formula, symmetry, system, method, energy relative to the unstrained cell [meV/atom], "uniaxial stress, positive in tension [GPa]"
Zn₂SeTe, "P4̄m2, no. 115", uniaxial strain ε = +2% along [110], DFT-PBE, 1.345, 0.901
cubic Heusler Ni₂MnGa, -, uniaxial strain ε = -1.5% along [111], SevenNet-0 (machine-learned potential), 1.628, -2.961